Simulation summary

monoclinic HfO2 (space group P21/c), S on O's site next to a vacancy of O, charge 0, on the O site with 3 Hf at 2.04 to 2.14 Å, atom: O with 4 Hf at 2.09 to 2.25 Å, 3.1 Å from the defect
functional: HSE06 ΔSCF on r2SCAN geometries
remark: such values missed their lab check
O 1s core-level shift relative to the same site in the perfect crystal: 0.23 eV
O 1s binding energy minus its site-averaged value in the defect-free lattice: 0.49 eV

amorphous SiO₂ film surface with an areal OH density of 4.1/nm², reaction O-H* + Ru(chd)(CO)3 → O-Ru(CO)3(chd·H)* (Ru(chd)(CO)3 = tricarbonyl(1,3-cyclohexadiene)ruthenium) at a full inhibitor layer of butylphosphonic acid (bound by BuPO3H2 + OH* → PC4H10O3* + H2O; 3.4 per nm²), less one molecule per cell,, surface cell area 1.45 nm²
functional: ωB97M-V//r2SCAN+rVV10
remark: not checked against measurements; one patch of a glass that a learned potential made; the slab has a lower form
transition-state energy referenced to the reactants at infinite separation: 1.81 eV
surface reaction barrier starting from the adsorbed state: 2.75 eV
transition-state destabilization by the inhibitor (positive if raised), inhibited minus uninhibited surface at their respective best sites: 1.91 eV
energy change of reaction from isolated reactants to adsorbed products: 0.29 eV

ScAl₃ (space group Pm-3m), freestanding (111) thin film (t = 1.18 nm), 5 ML thick
functional: r²SCAN
remark: not checked against measurements
per-atom excess energy E_exc vs. bulk (0 K): 0.245 eV atom⁻¹
excess energy normalized by the nominal surface area at 0 K: 1.36 J m-2

Al₂Ca₃Ge₂ (space group Immm), r2SCAN-relaxed structure, a < b < c
functional: PBEsol + Boltzmann transport with a constant mean free path
remark: the same calculation in r2SCAN missed its lab check; a component's sign depends on the scattering that is assumed; so anisotropic that a polycrystal's value can lie far from the mean
ordinary Hall coefficient for B ∥ a and ωcτ ≪ 1 at 295 K (RH < 0 for electrons): 2.19 ×10⁻¹⁰ m³/C
ordinary low-field Hall coefficient RH for B ∥ b at 295 K (negative for electrons): 0.128 ×10⁻¹⁰ m³/C
weak-field ordinary Hall constant at 295 K for a c-axis field (positive if hole-like): 4.41 ×10⁻¹⁰ m³/C
direction-averaged initial slope dρ_H/dB of the ordinary Hall resistivity at 295 K (negative if electron-like): 2.24 ×10⁻¹⁰ m³/C

Ti(CH3)2Cp adsorbed on N/Ti-terminated TiN(100)
functional: rev-vdW-DF2
minimum adsorbate–surface Ti–N distance: 2.01 Å
shortest bond from adsorbate Ti to surface Ti: 2.92 Å
minimum adsorbate–surface C–Ti distance: 2.43 Å
minimum adsorbate–surface H–Ti distance: 2.12 Å
longest titanium-carbon bond length in the adsorbate: 2.45 Å
longest intra-adsorbate C-C bond length: 1.44 Å

COS adsorbed on bare NiSi(010), in the setting Pnma, whose b is the shortest axis, coverage 0.89 per nm², intact
functional: r2SCAN+rVV10
remark: the thin slab distorts; the surface is metastable, as it has a lower form
shortest S-Ni bond length between adsorbate and surface: 2.40 Å
shortest S-Si bond length between adsorbate and surface: 2.33 Å
shortest C-Si bond length between adsorbate and surface: 1.90 Å
shortest O-Si bond length between adsorbate and surface: 1.79 Å
largest-magnitude change in S-C bond length on adsorption (signed): 0.192 Å
largest-magnitude change in C-O bond length on adsorption (signed): 0.156 Å

hydroxylated anatase TiO₂(001) slab with 4.7 terminally bound OH per nm² of surface, C atom (in C2H5S; bonded to 3 H and C) of the adsorbed product of the step OH* + EtSH → SEt* + H2O, adsorbed at a surface density of 0.78 × 10¹⁴ per cm²
functional: r2SCAN+rVV10
remark: the real surface's full reconstruction is left out; the product may have lower forms
d(C–H): 1.09 Å
interatomic distance between bonded C atoms: 1.52 Å
height h above the top non-H atom of the adsorbate-free slab: 2.4 Å

beta-Ga2O3 (space group C2/m), N on O's site, on the O site with 3 Ga neighbours at a mean 1.87 Å, net spin 1 μB at charge +2 and 0 μB at charge +1, in a metastable form at charge +2
functional: HSE06
remark: one charge would lose its carrier to a band; from an extrapolated curve; such values missed their lab check
E(q = +2, Req of q = +1) − E(q = +2, Req of q = +2): 1.17 eV
mean number of phonons emitted (Huang–Rhys factor) on relaxing in charge state +2 from the charge +1 geometry: 34

reaction TiI* → Ti* + I* on Si-terminated TiSi(210) (axes b < c < a)
functional: harmonic transition-state theory on RPBE//rev-vdW-DF2
decadic logarithm of the forward rate coefficient in s⁻¹ at 200 °C: 0.7
decadic logarithm of the forward rate coefficient in s⁻¹ at 300 °C: 2.9
decadic logarithm of the forward rate coefficient in s⁻¹ at 400 °C: 4.4
log10 of the reverse rate constant in s⁻¹ at 300 °C, per site at unit coverages: 13.1

an intermediate of the gas-phase ligand exchange Ir(acac)(CO)2 + SiH3N(CH3)2 → Ir(N(CH3)2)(CO)2 + SiH3OC(CH3)(CHC(CH3)(O)), singlet, with both the old and the new bonds; acac: acetylacetonate
functional: PW6B95-D3(BJ)//ωB97X-D3(BJ)
remark: not checked against measurements
ΔH(298 K) relative to separated reactants: 7.8 kJ mol⁻¹

clean silicon (001) 2×1 surface with one tin atom in the nearest like top-layer site not bonded to the site, reaction Si2H6(g) → Si2H5* + H* (dissociative adsorption) at the two atoms of one dimer (bare Si and bare Si), 2.36 nm² supercell
functional: r2SCAN+rVV10
d(Si–Si) at the TS (bond formed): 2.90 Å
transition-state interatomic distance of the H–Si bond made in the reaction: 1.62 Å
transition-state interatomic distance of the Si–H bond broken in the reaction: 1.69 Å
lower bound on the magnitude of the imaginary frequency at the transition state: 147 1/cm

amorphous InGaZnO_x (In/Ga/Zn molar ratio 5/1/3), Zn atom (bonded to 4 O; 3.78 Å from the defect) at an O vacancy holding one H (charge +1; as H on metal; the missing O was bonded to 3 In and 1 Ga; nearest metals Ga at 1.8 Å, In at 2.2 Å, In at 2.3 Å, In at 2.3 Å and In at 3.4 Å)
functional: r²SCAN
remark: such values missed their lab check; a learned potential made the glass
⁶⁷Zn quadrupole coupling constant (C_Q): 25.2 MHz
quadrupole asymmetry parameter η: 0.85

gaseous ZrCl3(OAc)
functional: PBE0-D3(BJ)
shortest Zr-Cl bond length (center to ligand): 2.326 Å
longest zirconium-chlorine distance from centre to ligand: 2.340 Å
shortest Zr-O bond length (center to ligand): 2.152 Å
longest zirconium-oxygen distance from centre to ligand: 2.202 Å
intrinsic atomic orbital charge on the central Zr: 1.42 e
central-atom Zr charge from Bader charge analysis: 2.48 e

one Sb atom on free-standing monolayer h-BN with a four-atom hole (one B and its three neighbours)
functional: RPBE on r2SCAN+rVV10 geometries
remark: the same calculation in r2SCAN+rVV10 missed its lab check
binding energy at the most stable site, relative to the free atom (positive = bound): 1.01 eV
transition-state energy for penetration relative to the free atom: 1.65 eV
ΔE_min (ref. adatom on pristine sheet): -1.13 eV
energy difference between the penetration transition state and an adatom on the pristine sheet, positive if the transition state is higher: 1.53 eV

amorphous In-Ga-Zn oxide (In:Ga:Zn = 1:3:6), Zn atom (bonded to 4 O; 3.54 Å from the defect) at an O vacancy holding two H (charge 0; as two H on metals; the missing O was bonded to 1 Ga and 3 Zn; nearest metals Ga at 1.9 Å, Zn at 2.0 Å, Zn at 2.0 Å, Zn at 2.3 Å and Ga at 3.4 Å)
functional: r²SCAN
remark: not checked against measurements; a learned potential made the glass; with the core hole its sign may differ
initial-state Zn 1s core-level shift (CLS) from the mean Zn binding energy in the defect-free film: 0.03 eV
initial-state ΔBE(Zn 1s) vs. the same atom without the defect: -0.11 eV

gaseous TiCpBr2⁻, triplet, anion of: dibromo(cyclopentadienyl)titanium
functional: B2GP-PLYP-D3(BJ)//ωB97X-D3(BJ)
remark: the singlet is spin-contaminated, so the true gap is probably about twice this
relative electronic energy of the singlet (triplet = 0): 0.32 eV